Relaxed structures from a DFT study of an ordered alloy with Ta on 1 of 16 Cu sites in Cu (Fm-3m); neutral Cu15Ta cell of symmetry Im-3m, in tension along [110]

They can include metastable forms, forms that only their symmetry keeps from distorting, and reference structures, such as a clean host or a free molecule. Many lattices were held, and may come from another functional.

The crystal with its guest (Cu15Ta), relaxed in r2SCAN with the lattice free:
{"group": "Im-3m", "cell": {"a": 7.247}, "sites": [["Cu", "6b", 0, 0, 0.5], ["Cu", "24h", 0, 0.2535, 0.2535], ["Ta", "2a", 0, 0, 0]]}

The crystal with its guest (Cu15Ta), relaxed in r2SCAN with its tensile strain held at 1% and its other strains free:
{"group": "Fmmm", "cell": {"a": 7.18, "b": 10.27, "c": 10.351}, "sites": [["Cu", "4b", 0, 0, 0.5], ["Cu", "8c", 0, 0.25, 0.25], ["Cu", "8h", 0, 0.2467, 0.5], ["Cu", "8i", 0, 0, 0.2528], ["Cu", "32p", 0.2463, 0.1268, 0.3731], ["Ta", "4a", 0, 0, 0]]}

The crystal with its guest (Cu15Ta), relaxed in r2SCAN with its tensile strain held at 2.5% and its other strains free:
{"group": "Fmmm", "cell": {"a": 7.072, "b": 10.305, "c": 10.505}, "sites": [["Cu", "4b", 0, 0, 0.5], ["Cu", "8c", 0, 0.25, 0.25], ["Cu", "8h", 0, 0.2471, 0.5], ["Cu", "8i", 0, 0, 0.2518], ["Cu", "32p", 0.246, 0.1269, 0.3728], ["Ta", "4a", 0, 0, 0]]}

The crystal with its guest (Cu15Ta), relaxed in r2SCAN with its tensile strain held at 5% and its other strains free:
{"group": "Fmmm", "cell": {"a": 6.881, "b": 10.382, "c": 10.761}, "sites": [["Cu", "4b", 0, 0, 0.5], ["Cu", "8c", 0, 0.25, 0.25], ["Cu", "8h", 0, 0.248, 0.5], ["Cu", "8i", 0, 0, 0.2498], ["Cu", "32p", 0.2453, 0.127, 0.3723], ["Ta", "4a", 0, 0, 0]]}

The crystal with its guest (Cu15Ta), relaxed in r2SCAN with its tensile strain held at 7.5% and its other strains free:
{"group": "Fmmm", "cell": {"a": 6.652, "b": 10.507, "c": 11.017}, "sites": [["Cu", "4b", 0, 0, 0.5], ["Cu", "8c", 0, 0.25, 0.25], ["Cu", "8h", 0, 0.2492, 0.5], ["Cu", "8i", 0, 0, 0.2481], ["Cu", "32p", 0.2445, 0.1273, 0.3719], ["Ta", "4a", 0, 0, 0]]}

The crystal with its guest (Cu15Ta), relaxed in r2SCAN with its tensile strain held at 6.25% and its other strains free:
{"group": "Fmmm", "cell": {"a": 6.772, "b": 10.436, "c": 10.889}, "sites": [["Cu", "4b", 0, 0, 0.5], ["Cu", "8c", 0, 0.25, 0.25], ["Cu", "8h", 0, 0.2486, 0.5], ["Cu", "8i", 0, 0, 0.2489], ["Cu", "32p", 0.2449, 0.1271, 0.3721], ["Ta", "4a", 0, 0, 0]]}

The crystal with its guest (Cu15Ta), relaxed in PBEsol with the lattice free:
{"group": "Im-3m", "cell": {"a": 7.225}, "sites": [["Cu", "6b", 0, 0, 0.5], ["Cu", "24h", 0, 0.2534, 0.2534], ["Ta", "2a", 0, 0, 0]]}

The crystal with its guest (Cu15Ta), relaxed in PBEsol with its tensile strain held at 1% and its other strains free:
{"group": "Fmmm", "cell": {"a": 7.161, "b": 10.234, "c": 10.319}, "sites": [["Cu", "4b", 0, 0, 0.5], ["Cu", "8c", 0, 0.25, 0.25], ["Cu", "8h", 0, 0.2468, 0.5], ["Cu", "8i", 0, 0, 0.2528], ["Cu", "32p", 0.2464, 0.1268, 0.3731], ["Ta", "4a", 0, 0, 0]]}

The crystal with its guest (Cu15Ta), relaxed in PBEsol with its tensile strain held at 2.5% and its other strains free:
{"group": "Fmmm", "cell": {"a": 7.06, "b": 10.267, "c": 10.473}, "sites": [["Cu", "4b", 0, 0, 0.5], ["Cu", "8c", 0, 0.25, 0.25], ["Cu", "8h", 0, 0.2471, 0.5], ["Cu", "8i", 0, 0, 0.2518], ["Cu", "32p", 0.2462, 0.1268, 0.3728], ["Ta", "4a", 0, 0, 0]]}

The crystal with its guest (Cu15Ta), relaxed in PBEsol with its tensile strain held at 5% and its other strains free:
{"group": "Fmmm", "cell": {"a": 6.878, "b": 10.33, "c": 10.728}, "sites": [["Cu", "4b", 0, 0, 0.5], ["Cu", "8c", 0, 0.25, 0.25], ["Cu", "8h", 0, 0.2479, 0.5], ["Cu", "8i", 0, 0, 0.2499], ["Cu", "32p", 0.2455, 0.127, 0.3724], ["Ta", "4a", 0, 0, 0]]}

The crystal with its guest (Cu15Ta), relaxed in PBEsol with its tensile strain held at 7.5% and its other strains free:
{"group": "Fmmm", "cell": {"a": 6.659, "b": 10.435, "c": 10.984}, "sites": [["Cu", "4b", 0, 0, 0.5], ["Cu", "8c", 0, 0.25, 0.25], ["Cu", "8h", 0, 0.2489, 0.5], ["Cu", "8i", 0, 0, 0.248], ["Cu", "32p", 0.2446, 0.1272, 0.3719], ["Ta", "4a", 0, 0, 0]]}

The crystal with its guest (Cu15Ta), relaxed in PBEsol with its tensile strain held at 10% and its other strains free:
{"group": "Fmmm", "cell": {"a": 6.346, "b": 10.669, "c": 11.239}, "sites": [["Cu", "4b", 0, 0, 0.5], ["Cu", "8c", 0, 0.25, 0.25], ["Cu", "8h", 0, 0.2492, 0], ["Cu", "8i", 0, 0, 0.2464], ["Cu", "32p", 0.2432, 0.1276, 0.3716], ["Ta", "4a", 0, 0, 0]]}

The crystal with its guest (Cu15Ta), relaxed in PBEsol with its tensile strain held at 6.25% and its other strains free:
{"group": "Fmmm", "cell": {"a": 6.774, "b": 10.376, "c": 10.856}, "sites": [["Cu", "4b", 0, 0, 0.5], ["Cu", "8c", 0, 0.25, 0.25], ["Cu", "8h", 0, 0.2484, 0.5], ["Cu", "8i", 0, 0, 0.249], ["Cu", "32p", 0.2451, 0.127, 0.3721], ["Ta", "4a", 0, 0, 0]]}

The crystal with its guest (Cu15Ta), relaxed in PBEsol with its tensile strain held at 5.63% and its other strains free:
{"group": "Fmmm", "cell": {"a": 6.825, "b": 10.352, "c": 10.793}, "sites": [["Cu", "4b", 0, 0, 0.5], ["Cu", "8c", 0, 0.25, 0.25], ["Cu", "8h", 0, 0.2481, 0.5], ["Cu", "8i", 0, 0, 0.2494], ["Cu", "32p", 0.2453, 0.127, 0.3722], ["Ta", "4a", 0, 0, 0]]}

The crystal with its guest (Cu15Ta), relaxed in RPBE with the lattice free:
{"group": "Im-3m", "cell": {"a": 7.437}, "sites": [["Cu", "6b", 0, 0, 0.5], ["Cu", "24h", 0, 0.2525, 0.2525], ["Ta", "2a", 0, 0, 0]]}

The crystal with its guest (Cu15Ta), relaxed in RPBE with its tensile strain held at 1% and its other strains free:
{"group": "Fmmm", "cell": {"a": 7.371, "b": 10.534, "c": 10.623}, "sites": [["Cu", "4b", 0, 0, 0.5], ["Cu", "8c", 0, 0.25, 0.25], ["Cu", "8h", 0, 0.2476, 0.5], ["Cu", "8i", 0, 0, 0.2519], ["Cu", "32p", 0.2473, 0.1263, 0.3736], ["Ta", "4a", 0, 0, 0]]}

The crystal with its guest (Cu15Ta), relaxed in RPBE with its tensile strain held at 2.5% and its other strains free:
{"group": "Fmmm", "cell": {"a": 7.27, "b": 10.563, "c": 10.781}, "sites": [["Cu", "4b", 0, 0, 0.5], ["Cu", "8c", 0, 0.25, 0.25], ["Cu", "8h", 0, 0.248, 0.5], ["Cu", "8i", 0, 0, 0.2508], ["Cu", "32p", 0.247, 0.1264, 0.3734], ["Ta", "4a", 0, 0, 0]]}

The crystal with its guest (Cu15Ta), relaxed in RPBE with its tensile strain held at 5% and its other strains free:
{"group": "Fmmm", "cell": {"a": 7.091, "b": 10.628, "c": 11.044}, "sites": [["Cu", "4b", 0, 0, 0.5], ["Cu", "8c", 0, 0.25, 0.25], ["Cu", "8h", 0, 0.2487, 0.5], ["Cu", "8i", 0, 0, 0.249], ["Cu", "32p", 0.2464, 0.1265, 0.373], ["Ta", "4a", 0, 0, 0]]}

The crystal with its guest (Cu15Ta), relaxed in RPBE with its tensile strain held at 10% and its other strains free:
{"group": "Fmmm", "cell": {"a": 6.583, "b": 10.917, "c": 11.57}, "sites": [["Cu", "4b", 0, 0, 0.5], ["Cu", "8c", 0, 0.25, 0.25], ["Cu", "8h", 0, 0.2486, 0], ["Cu", "8i", 0, 0, 0.2456], ["Cu", "32p", 0.244, 0.1269, 0.3723], ["Ta", "4a", 0, 0, 0]]}

The crystal with its guest (Cu15Ta), relaxed in RPBE with its tensile strain held at 6.83% and its other strains free:
{"group": "Fmmm", "cell": {"a": 6.936, "b": 10.69, "c": 11.236}, "sites": [["Cu", "4b", 0, 0, 0.5], ["Cu", "8c", 0, 0.25, 0.25], ["Cu", "8h", 0, 0.2494, 0.5], ["Cu", "8i", 0, 0, 0.2476], ["Cu", "32p", 0.2457, 0.1266, 0.3727], ["Ta", "4a", 0, 0, 0]]}

The crystal with its guest (Cu15Ta), relaxed in RPBE with its tensile strain held at 6.25% and its other strains free:
{"group": "Fmmm", "cell": {"a": 6.987, "b": 10.664, "c": 11.175}, "sites": [["Cu", "4b", 0, 0, 0.5], ["Cu", "8c", 0, 0.25, 0.25], ["Cu", "8h", 0, 0.2491, 0.5], ["Cu", "8i", 0, 0, 0.248], ["Cu", "32p", 0.246, 0.1266, 0.3728], ["Ta", "4a", 0, 0, 0]]}

The crystal with its guest (Cu15Ta), relaxed in RPBE with its tensile strain held at 8.75% and its other strains free:
{"group": "Fmmm", "cell": {"a": 6.753, "b": 10.791, "c": 11.438}, "sites": [["Cu", "4b", 0, 0, 0.5], ["Cu", "8c", 0, 0.25, 0.25], ["Cu", "8h", 0, 0.2496, 0], ["Cu", "8i", 0, 0, 0.2463], ["Cu", "32p", 0.2448, 0.1267, 0.3725], ["Ta", "4a", 0, 0, 0]]}

The crystal with its guest (Cu15Ta), relaxed in RPBE with its tensile strain held at 8.12% and its other strains free:
{"group": "Fmmm", "cell": {"a": 6.817, "b": 10.75, "c": 11.372}, "sites": [["Cu", "4b", 0, 0, 0.5], ["Cu", "8c", 0, 0.25, 0.25], ["Cu", "8h", 0, 0.25, 0], ["Cu", "8i", 0, 0, 0.2467], ["Cu", "32p", 0.2451, 0.1267, 0.3725], ["Ta", "4a", 0, 0, 0]]}

The crystal with its guest (Cu15Ta), relaxed in RPBE with its tensile strain held at 7.5% and its other strains free:
{"group": "Fmmm", "cell": {"a": 6.878, "b": 10.721, "c": 11.307}, "sites": [["Cu", "4b", 0, 0, 0.5], ["Cu", "8c", 0, 0.25, 0.25], ["Cu", "8h", 0, 0.2497, 0.5], ["Cu", "8i", 0, 0, 0.2472], ["Cu", "32p", 0.2454, 0.1267, 0.3726], ["Ta", "4a", 0, 0, 0]]}
